Computed values

When Ag2Sr (Imma) is calculated with r2SCAN meta-GGA, the mean Bader charge (Sr) is 1.37 e and the mean Bader charge (Ag) is -0.68 e.
We ran r2SCAN+rVV10 on SnSb4Te7 (P21/m) and found that its mean Bader basin volume (Sn) is 29.1 Å³, its mean Bader basin volume (Sb) is 26.9 Å³ and its mean Bader basin volume (Te) is 38.9 Å³.
When WAl2MnO8 (Cmmm) is calculated with r2SCAN+U, the sizes of spin moments (with spin-orbit coupling, Mn) is 2.57 μB.
When Pt5SiAs (P4/mmm) is calculated with r2SCAN meta-GGA, the states at the Fermi level per eV per atom of its element (Pt 5d) is 0.48, the states at the Fermi level per eV per atom of its element (Si 3p) is 0.051, the states at the Fermi level per eV per atom of its element (As 4s) is 0.12 and the states at the Fermi level per eV per atom of its element (As 4p) is 0.66.
When Tl2BaCaCl6 (P21/c) is calculated with r2SCAN+rVV10, the energy above hull is 58 meV/atom, the cohesive energy is 3.89 eV/atom, the density is 4.26 g/cm³ and the formation energy with spin-orbit coupling is -2.153 eV/atom.
We ran r2SCAN meta-GGA on Ga2Zn2Mg2La (R-3m) and found that its states at the Fermi level is 0.22 per eV per atom.
When Pt2ZrY (Amm2) is calculated with r2SCAN meta-GGA, the nearest neighbours (Y–Pt) is 2.79 Å and the nearest neighbours (Zr–Pt) is 2.84 Å.
When GaIn2BiS6 (P21/m) is calculated with r2SCAN+rVV10, the computed least direct gap slope with log volume is -0.23 eV and the hydrostatic bulk modulus is 41.4 GPa.
When Y2Ir5InB2 (P4/mbm) is calculated with r2SCAN meta-GGA, the mean Bader basin volume (Y) is 12.7 Å³, the mean Bader basin volume (Ir) is 19.1 Å³, the mean Bader basin volume (In) is 15.0 Å³ and the mean Bader basin volume (B) is 7.0 Å³.
When AlPt5Pd2 (I4/mmm) is calculated with r2SCAN meta-GGA, the quadrupole coupling size (Al) is 2.03 MHz and the highest NQR line (Al) is 0.610 MHz.
When La4As2O4S5 (P1) is calculated with r2SCAN meta-GGA, the bulk modulus is 56 GPa.
When RhRuFeTi (F-43m) is calculated with r2SCAN meta-GGA, the site moments (Fe) is 3.47 μB, the site moments (Ru) is 0.79 μB and the site moments (Rh) is 0.61 μB.